Calculated properties

Q: What does CCSD(T) with measured sublimation enthalpies give for W deposition via WF₆(g) + 3/4 Si₂H₆(g) → W(s) + 3/2 SiF₄(g) + 9/4 H₂(g)?
A: The reaction enthalpy at 298 K is -6.59 eV.

Task: estimate the ωB97M(2) with measured sublimation enthalpies result for Pt(CH₃)₂(CO)₂ (g) + 2 N₂O (g) = Pt (s) + 4 CO (g) + 3 H₂ (g) + 2 N₂ (g) (remark: the same calculation in ωB97M-V missed its lab check).
Answer: reaction enthalpy at 298 K -3.65 eV

Q: What does ωB97M-V with measured sublimation enthalpies give for the reaction Ni(Me-amd)2(g) + 15/2 O2(g) → Ni(s) + 4 CO2(g) + 4 HCN(g) + 7 H2O(g) (Me-amd: N,N'-dimethylacetamidinate) (remark: this method missed its lab check)?
A: The reaction enthalpy at 298 K is -28.96 eV.

Q: What does CCSD(T) with measured sublimation enthalpies give for the gas–solid reaction Ir(CH₂CHCH₂)(CO)₃(g) + 6 H₂O(g) → Ir(s) + 3 CO₂(g) + 3 CO(g) + 17/2 H₂(g), written per Ir(CH₂CHCH₂)(CO)₃ molecule?
A: The reaction enthalpy at 298 K is 3.55 eV.

Task: estimate the ωB97M(2) with measured sublimation enthalpies and rev-vdW-DF2's formation energy of the solid result for the reaction 3 Al(CH3CH(CH2)CH3)3(g) + 2 Ni(PF3)4(g) → Ni2Al3(s) + 9/2 CH3CH(CH3)CH3(g) + 9/2 CH3C(CH2)CH3(g) + 8 PF3(g) (remark: the same calculation in ωB97M-V missed its lab check).
Answer: reaction enthalpy at 298 K 4.71 eV

Task: estimate the ωB97M-V with measured sublimation enthalpies result for the reaction Rh(C2H4)2(acac)(g) + 7 NH3(g) → Rh(s) + 7 HCN(g) + 2 CO(g) + 29/2 H2(g) (acac: acetylacetonate) (remark: this method missed its lab check).
Answer: reaction enthalpy at 298 K 14.01 eV

Q: What does CCSD(T) with measured sublimation enthalpies and rev-vdW-DF2's formation energy of the solid give for the reaction Mo(N(CH₃)₂)4(g) + 6 SiH₂I₂(g) → MoSi₂(s) + 4 SiHI₃(g) + 4 CH₃NCH₂(g) + 6 H₂(g)?
A: The reaction enthalpy at 298 K is -0.03 eV.

Q: What does ωB97M(2) with measured sublimation enthalpies give for the reaction Co(tmeda)Cl2(g) + 2/3 NH3(g) → Co(s) + CH3N(CH3)CHCHN(CH3)CH3(g) + H2(g) + 1/3 N2(g) + 2 HCl(g) (tmeda: tetramethylethylenediamine) (remark: the same calculation in ωB97M-V missed its lab check)?
A: The reaction enthalpy at 298 K is 2.95 eV.

Task: estimate the CCSD(T) with measured sublimation enthalpies and rev-vdW-DF2's formation energy of the solid result for the reaction 5 Ti(N(CH3)2)4(g) + 3 SiH3N(CH3)2(g) → Ti5Si3(s) + 23 CH3NCH2(g) + 16 H2(g).
Answer: reaction enthalpy at 298 K 26.88 eV

Task: estimate the ωB97M(2) with measured sublimation enthalpies result for the reaction 2 Cu(P(CH3)3)(acac)(g) → Cu(s) + Cu(acac)2(g) + 2 P(CH3)3(g) (acac: acetylacetonate) (remark: the same calculation in ωB97M-V missed its lab check).
Answer: reaction enthalpy at 298 K 1.18 eV

Q: What does ωB97M(2) with measured sublimation enthalpies give for the reaction Ru(C2H5)Cp(CO)2(g) + 71/8 O2(g) → Ru(s) + 9 CO2(g) + 13/4 H2(g) + 7/4 H2O(g) (remark: the same calculation in ωB97M-V missed its lab check)?
A: The reaction enthalpy at 298 K is -37.79 eV.

Task: estimate the ωB97M(2) with measured sublimation enthalpies result for the reaction MoO2(acac)2(g) + 3 Si2H6(g) → Mo(s) + 2 CH2CCHCCH(g) + 6 SiO(g) + 12 H2(g) (acac: acetylacetonate) (remark: the same calculation in ωB97M-V missed its lab check).
Answer: reaction enthalpy at 298 K 14.14 eV